PBEsol gives the {100}-microfaceted close-packed step (A step) on the (111) surface of cubic Ni in #225 (obtained from the unreconstructed stepped (112) surface with single-layer steps and 5.7 Å terraces) (remark: the same calculation in r2SCAN+rVV10 missed its lab check) a step energy per repeat unit along the edge of 449 meV and a formation energy per unit length of step edge of 183.5 meV/Å.